Simulation summary

| Formula | Space group | Method | Result |
|---|---|---|---|
| tetragonal RuFeV2 | P4/mmm, tetragonal | r2SCAN meta-GGA | nearest neighbours (V–Fe) 2.52 Å; nearest neighbours (V–Ru) 2.59 Å |
| rhombohedral AuPt8Y3 | R3m, rhombohedral | r2SCAN meta-GGA | nearest neighbours (Pt–Pt) 2.65 Å; nearest neighbours (Y–Pt) 2.98 Å; nearest neighbours (Pt–Au) 3.07 Å |